{"compound": "gas-phase dissociation Me2SO2⁺ → CH3SO2 + CH3⁺", "system": "parent molecule: dimethyl sulfone", "method": "ωB97M-V//ωB97X-D3(BJ)", "remark": "not checked against measurements", "dissociation energy at 0 K [eV]": 2.26}
{"compound": "gas-phase dissociation GaCl2(NHtBu)⁺ → GaCl(NHtBu) + Cl⁺", "method": "ωB97M-V//ωB97X-D3(BJ)", "remark": "not checked against measurements; the ion is at best metastable", "dissociation energy at 0 K [eV]": 8.68}